{"compound": "Hf2TiPd4Sb4", "space_group": "I-42m, tetragonal", "method": "r2SCAN", "remark": "signs depend on the cell's orientation", "piezoelectric stress constant (e14) [C/m2]": 0.01, "piezoelectric stress constant (e36) [C/m2]": 0.05}